* clean Mo(110) single-crystal surface, ordered monolayer of the alcohol C18H38O (R-OH → RO* + ½ H2, R = octadecyl), 3.58 molecules per nm², 1 per cell: rev-vdW-DF2 (remark: this kind of calculation missed its lab check; such tilts were far too large) tilt of the tails from the surface normal 52 degrees
* surface reaction CH3CH2CH_ads → CH3CH2C_ads + H_ads on Al3Sc(111), Al/Sc termination: harmonic transition-state theory on r2SCAN+rVV10//rev-vdW-DF2 (remark: the same calculation in rev-vdW-DF2 missed its lab check on barriers) log10 of the forward rate constant in s⁻¹ (200 °C) -0.2, log10 of the forward rate constant in s⁻¹ (300 °C) 2.3, log10 of the forward rate constant in s⁻¹ (400 °C) 4.0, log10 of the backward rate constant in s⁻¹ (300 °C, per site at unit coverages) 6.8
* wurtzite Al0.86Sc0.14N(0001) capacitor with short-circuited Cu(111) electrodes, 8 cation planes thick, ordered alloy with zigzag chains of the rarer cation, fcc Cu strained to fit the film, abrupt single-domain model: RPBE on r2SCAN+rVV10 geometries (remark: the same calculation in HSE06 missed its lab check) electron barrier (interface that the polarization points away from) 1.82 eV, electron barrier (interface that the polarization points toward) 1.73 eV, hole barrier (interface that the polarization points away from) 1.66 eV, hole barrier (interface that the polarization points toward) 1.75 eV
* reaction Rh(MeCp)* + O* → Rh(cyclo[C(CH2)CHCHCHCH])* + OH* on Rh(111): rev-vdW-DF2 (remark: this method missed its lab check; the barrier may be too low, as DFT didn't follow the whole path) activation barrier from the separately adsorbed reactants 1.07 eV
* LuPd2Si2 in I4/mmm, no. 139, r2SCAN structure: r2SCAN with spin–orbit coupling + Boltzmann transport with a constant mean free path (remark: not checked against measurements) transverse orbital magnetoresistance Δρ/ρ (averaged over three axes, with field times mean free path at 100 T nm) 0.68 %, transverse orbital magnetoresistance Δρ/ρ (averaged over three axes, with field times mean free path at 1000 T nm) 26 %, longitudinal orbital magnetoresistance Δρ/ρ (averaged over three axes, with field times mean free path at 100 T nm) 0.28 %, longitudinal orbital magnetoresistance Δρ/ρ (averaged over three axes, with field times mean free path at 1000 T nm) 13 %
* 3.7 HF per nm² adsorbed on hydroxylated wurtzite ZnO(0001) with 5.6 bridging OH per nm², removal of one surface atom as H2O(g), 1.08 nm² cell: HSE06//r2SCAN+rVV10 (remark: not checked against measurements; a rebuilt layer, which a real surface needn't reach; an upper bound; the polar slab has an unscreened field) removal energy (at the easiest site found, with any ligands taken from the surface) 1.16 eV
* freestanding rutile-type TiO2 (P42/mnm) nanosheet with (001) faces and a thickness of 10 cation layers, 2×2 cell, with 4 HCl taken up on each face per 84 Å² cell: LDA on r2SCAN+rVV10 geometries (remark: not checked against measurements; these methods wrongly put other TiO2 phases below rutile) energy relative to the bulk rutile (P42/mnm) phase and free HCl at 0 K 31.0 meV per cation
* Si-O scission by H3PO4 (aqueous, HSQ cluster model SiH2(OSiH3)-OSiH3), 3 further explicit waters, etchant at 1 mol/L, associative path: LC-ωPBE-D3(BJ)/SMD//B3LYP-D4 (remark: this method missed its lab check; the change with temperature is unreliable) log10 of the Eyring rate per bond in s⁻¹ (80 °C, 1 mol/L of etchant) 1.2, log10 of the Eyring rate per bond in s⁻¹ (160 °C, 1 mol/L of etchant) 1.4
* GaN in the flat-layer P6_3/mmc-type hexagonal structure (planarity imposed), 50% of cation sites occupied by Sc, clamped to the wurtzite phase's (0001) plane at -1% biaxial strain, one quasi-random Ga24Sc24N48 cell: HSE06 on r2SCAN+rVV10 geometries (remark: not checked against measurements) highest filled level relative to the wurtzite film's (aligned at the anions) 0.97 eV, lowest empty level relative to the wurtzite film's (aligned at the anions) -0.45 eV
* an isolated pair of neutral Zn and Re atoms, lowest electronic state found, relative to the separate atoms: scalar-relativistic r2SCAN (remark: not checked against measurements) interaction energy (0.35 Å apart) 7874.8 eV, interaction energy (0.4 Å apart) 5319.8 eV, interaction energy (0.45 Å apart) 3726.1 eV, interaction energy (0.5 Å apart) 2677.1 eV, interaction energy (0.6 Å apart) 1421.2 eV, interaction energy (0.7 Å apart) 771.3 eV
* gas-phase reaction Al(CH3CH(CH3)O)Cl2 → AlCl2 + CH3CH(CH3)O: ωB97M-V//PBE0-D3(BJ) (remark: not checked against measurements) reaction enthalpy at 298 K 478.5 kJ/mol
* fragmentation of gaseous AlCl(SH) into AlCl and SH⁻ upon electron capture: ωB97M-V//ωB97X-D3(BJ) (remark: not checked against measurements) thermochemical threshold energy at 0 K -0.42 eV
* Fe + Pt system (two neutral atoms in free space), lowest electronic state found, classical scattering by the repulsive part of the potential, Pt striking Fe at rest, by laboratory energy: scalar-relativistic r2SCAN (remark: not checked against measurements) nuclear stopping cross section (at 449 eV) 644 eV Å², nuclear stopping cross section (at 1348 eV) 1260 eV Å², nuclear stopping cross section (at 4493 eV) 2460 eV Å², nuclear stopping cross section (at 13480 eV) 4130 eV Å²
* LaF3(0001), reaction La(acac)3* → La vacancy + La(acac)3(g) at a top La atom (originally bonded to 9 F), 1.33 nm² cell: ωB97M-V//r2SCAN+rVV10 (remark: not checked against measurements; a state may be metastable) desorption energy of the etch product 5.38 eV
* polar orthorhombic ZrO2 with both Si substitution (3.12% of cation sites) and uncompensated O-site vacancies (1.56% of O sites), stress-free, one quasi-random Zr31SiO63 cell, single domain, axis 1 the long one and 3 along the polarization as counted from fluorite: r2SCAN+rVV10 (remark: not checked against measurements) piezoelectric constant d33 -3.6 pm/V, piezoelectric constant d31 -2.2 pm/V, piezoelectric constant d32 -2.2 pm/V, piezoelectric constant d15 -3.2 pm/V, piezoelectric constant d24 15.3 pm/V, piezoelectric constant d33,f of a clamped film (along c) -4.93 pm/V
* aqueous [Sn(C2O4)(OH)2]²⁻, distorted seesaw, singlet, ligand bound by 2 carboxyl O; ligand, in any protonation state: oxalate: B3LYP-D4/C-PCM with no outer waters shortest bond length from Sn to the ligand's carboxyl O 2.284 Å, longest bond length from Sn to the ligand's carboxyl O 2.680 Å, shortest bond length from Sn to hydroxide 2.109 Å, longest bond length from Sn to hydroxide 2.153 Å
* ZrO2 (polar orthorhombic Pca2₁) doped with Gd on 6.25% of the cation sublattice and charge-balanced by vacancies on 1.56% of O sites, clamped to the polar phase's (001) plane at +2% biaxial strain, in its own lowest orientation, one quasi-random Zr30Gd2O63 cell: DFT-LDA (remark: not checked against measurements; 4f levels left out) computed band gap (counting any defect levels) 3.5 eV
* dissociation of adsorbed CH3N into adsorbed CH2N and an adsorbed H atom on Si-terminated PtSi(011) (axes b < a < c): r2SCAN+rVV10//rev-vdW-DF2 (remark: not checked against measurements; the surface itself rearranges) reaction energy (each species adsorbed separately) -0.50 eV
* Mo5Si3 in I4/mcm, no. 140, randomly located molybdenum vacancy defects (V_Mo), 6.2 per 100 lattice sites, or 10% of the Mo sites: r2SCAN on PBEsol geometries density of states at the Fermi level 0.56 states/(eV atom)
* theta-TaN, (11-20) top surface, current along [0001], single crystal with fully diffuse surfaces: r2SCAN + a Boltzmann size-effect model (remark: not checked against measurements; its bulk resistivity comes from a calculation that missed its lab check) thin-film resistivity at 295 K (5 nm thick) 359 μΩ cm, thin-film resistivity at 295 K (10 nm thick) 225 μΩ cm, thin-film resistivity at 295 K (20 nm thick) 148 μΩ cm
* HN(CH3)2 on Si/Ti-terminated Ti5Si3(0001): optB88-vdW//rev-vdW-DF2 (remark: the same calculation in rev-vdW-DF2 missed its lab check on binding energies; the program warned about an electronic state) harmonic free energy of adsorption at 10 Pa (200 °C) -0.16 eV, harmonic free energy of adsorption at 10 Pa (300 °C) 0.09 eV, harmonic free energy of adsorption at 10 Pa (400 °C) 0.34 eV
* surface reaction COOH(a) → CO(a) + OH(a) on NiSi(010) terminated by both Ni and Si atoms (cell with b < a < c): harmonic transition-state theory on r2SCAN+rVV10//rev-vdW-DF2 (remark: the same calculation in rev-vdW-DF2 missed its lab check on barriers; the saddle is mainly another motion than the bond's breaking) log10 of the forward rate constant in s⁻¹ (200 °C) 5.8, log10 of the forward rate constant in s⁻¹ (300 °C) 7.2, log10 of the forward rate constant in s⁻¹ (400 °C) 8.1, log10 of the backward rate constant in s⁻¹ (300 °C, per site at unit coverages) -1.0
* uncovered (111) face of copper, Br atom (bonded to Zr, and to 2 Cu of the surface; one of 2 alike) of intact adsorbed ZrBr4, coverage 1.14 per nm²: r2SCAN ΔSCF on r2SCAN+rVV10 geometries (remark: its lab check passed, but had no case like this) core-level Br 3d5/2 binding energy (from the Fermi level, calibrated to one measured line) 69.01 eV
* gas-phase formation of SiCl3OCHO and HCl from SiCl4 and HCOOH by protonolysis: PBE0-D3(BJ)//ωB97X-D3(BJ) (remark: the same calculation in ωB97M-V missed its lab check on activation energies) activation enthalpy at 298 K (from separated reactants, singlet path) 67.8 kJ/mol